Computed values

Q: What does GGA-PBE give for the neutral v_Te defect (3-fold site) in a sheet of GeBi2Te4 (calculated in a cell of 28 atoms)?
A: The height between the outermost atoms is 11.00 Å, the mean outward shift of the defect site's first shell of neighbours is -0.085 Å and the largest shift of a host atom is 0.143 Å.

Q: What does r²SCAN give for rhombohedral In2Ga2SbAsBi2 (R3m)?
A: The calculated band gap is 0.00 eV.

Q: What does GGA-PBEsol give for Si substituting for P in Ca3P2O8 (R-3m) (12.5% Si)?
A: The lattice constant a is 5.255 Å, the lattice constant c is 18.58 Å, the mean distance from the doped site to its 4 nearest neighbours is 1.632 Å and the change in volume per atom is 0.698 %.

Task: estimate the PET-MAD-S 1.6 (machine-learned potential) result for Al2PAs (P-4m2).
Answer: volume 21.7 Å³/atom

Q: What does r²SCAN give for GaB5As6 (Pmm2)?
A: The lattice constant a is 3.473 Å, the lattice constant b is 10.50 Å and the lattice constant c is 4.945 Å.

Task: estimate the GGA-PBEsol result for monoclinic Li3Ga2AlS5O (Cm) (remark: doubtful).
Answer: hole mass (harmonic mean over directions) 0.529 m_e

Task: estimate the GGA-PBE result for HfZr2N4 (I-42d) (remark: doubtful: it includes the strain energy of another functional's geometry).
Answer: formation energy -1.39 eV/atom

Q: What does PET-OMat-S (machine-learned potential) give for a C14 HfAl2(10-10) slab (thickness t = 13.5 Å)?
A: The surface energy is 1.61 J/m2.

Q: What does MEAM (force field) give for the (311) surface of cubic rhodium (Rh) (Fm-3m) (thickness t = 17.1 Å)?
A: The surface energy is 2.95 J/m2.

Task: estimate the r²SCAN+D3(BJ) result for tolbachite (CuCl2) (C2/m).
Answer: mean spacing of the layers 5.729 Å

Task: estimate the HSE result for the S_Br defect in hexagonal RbSn2AsBr2 (P-6m2) (1 of 8 replaced) (remark: doubtful).
Answer: calculated widest gap near the Fermi level 0.315 eV, net spin moment of the cell 0.500 μB and largest spin moment on one atom 0.041 μB

Q: What does DFT-LDA give for monoclinic K4AgAuBi2 (C2/m)?
A: The formation energy is -0.37 eV/atom.

Task: estimate the GGA-PBEsol result for W substituting for Mo (site 3 of 3) in TiMoN2 (C2/m) (1 in 8).
Answer: substitution energy 0.29 eV

Task: estimate the PET-OMat-S (machine-learned potential) result for a monoclinic ordered RuGe0.5Si0.5(100) slab (P21) (thickness t = 9.5 Å).
Answer: surface energy 1.78 J/m2

Q: What does PBE+D3(BJ) give for monoclinic ordered In0.5Ga0.5P (Cm)?
A: The calculated band gap is 0.71 eV.
Experimentally, In0.5Ga0.5P (alloy, F-43m) has a band gap of 1.98 eV.

Q: What does GGA-PBE give for a tetragonal Al2MnCu(110) slab (P4/mmm) (thickness t = 4.0 Å)?
A: The surface energy is 1.44 J/m2.

Q: What does SevenNet-0 (machine-learned potential) give for a neutral Cd-on-Zn antisite in Mg2CdZnO4 (P4/mmm) (32-atom cell, from the pure elements)?
A: The formation energy is 0.64 eV.

Q: What does GGA-PBEsol give for cubic ordered HgTe0.75Se0.25 (P-43m)?
A: The Poisson's ratio (Hill average) is 0.360.

Q: What does HSE give for the (010) surface of orthorhombic zinc metatitanate (ZnTiO3) (Pna21) (thickness t = 5.1 Å)?
A: The calculated smallest direct gap is 4.593 eV.
Experiment gives bulk ZnTiO3 (R-3) a band gap of 3.1 eV.

Task: estimate the MACE-MPA-0 (machine-learned potential) result for monoclinic SnGeSi2O8 (C2).
Answer: volume 16.8 Å³/atom

Task: estimate the PET-OMAD-S (machine-learned potential) result for cubic ordered GaAs0.75P0.25 (P-43m).
Answer: longitudinal speed of sound in a polycrystal 4.854 km/s, transverse speed of sound in a polycrystal 2.776 km/s and elastic Debye temperature 327.6 K

Task: estimate the GGA-PBEsol result for monoclinic ZrSn2GeSi2N8 (Pm).
Answer: mean distance from Sn to its 4 nearest neighbours 2.027 Å and mean distance from Zr to its 4 nearest neighbours 2.048 Å

Task: estimate the GGA-PBEsol result for a neutral N vacancy in AlBN2 (P-4m2) (32-atom cell).
Answer: net spin moment of the cell 0.986 μB and largest spin moment on one atom 0.054 μB

Task: estimate the GGA-PBEsol result for a neutral Zr vacancy in ZrGeSi4N8 (C2/m) (56-atom cell) (remark: doubtful: the moment doesn't fit the electron count, so bands are partly filled on this k-mesh).
Answer: net spin moment of the cell 3.334 μB and largest spin moment on one atom 0.327 μB

Task: estimate the GGA-PBEsol result for a FeB-type titanium monoboride(001) slab (thickness t = 6.8 Å).
Answer: mean distance to the nearest neighbour 2.001 Å, distance between the film's outermost nuclei 5.658 Å and shortest distance between two atoms 1.722 Å

Task: estimate the SevenNet-0 (machine-learned potential) result for monoclinic Ga4YInAl4N10 (Pm).
Answer: volume 10.0 Å³/atom

Q: What does DFT-LDA give for a sheet of GeSe?
A: The hole mass (harmonic mean over directions) is 0.118 m_e.

Task: estimate the r²SCAN result for a 2D sheet of ordered PbSe0.125S0.875.
Answer: ionization energy 4.62 eV

Task: estimate the rVV10 result for a sheet of 2H-MoTe2 (P63/mmc) (1 layer).
Answer: hole mass (harmonic mean over directions) 0.703 m_e

Q: What does WC give for trigonal La10Sn6ICl (P-31m)?
A: The density of states within about 0.4 eV of the Fermi level is 0.836 states/eV per atom.

Q: What does r²SCAN+rVV10 give for 2H-tungsten ditelluride (remark: doubtful: it includes the strain energy of another functional's geometry)?
A: The formation energy is -0.08 eV/atom.
In the lab, WTe2 (Pmn21) shows a formation enthalpy of -38 kJ/mol (single crystal, 298.15 K, fluorine combustion calorimetry).

Task: estimate the GGA-PBEsol result for trigonal Ta2NbWC4 (P3m1).
Answer: density of states within about 0.4 eV of the Fermi level 0.252 states/eV per atom